First-principles data

bilayer TaNi2TeSe by r2SCAN+rVV10 (remark: this method failed a lab check: work of separation) => work of adhesion 0.363 J m-2
cubic Ba2MgWO6 (111) with a tetragonal TiSb2 (110) overlayer by r2SCAN+rVV10 (remark: this method failed a lab check: work of separation) => interfacial work of separation 0.70 J m-2
orthorhombic Si2N2O (110) with a trigonal Tm2O2S (01-11) overlayer by r2SCAN+rVV10 => interfacial work of separation 1.67 J m-2, minimum atom–atom distance between film and substrate 1.65 Å, interfacial dipole shift -1.71 eV
Be(0001) on YOF(0001) (rhombohedral oxyfluoride structure) by r2SCAN+rVV10 (remark: this method failed a lab check: a work of adhesion's change between two substrates) => interfacial work of separation 0.35 J m-2, work of adhesion (lesser of the work of separation and twice the metal surface energy) 0.35 J m-2, contact angle 145 °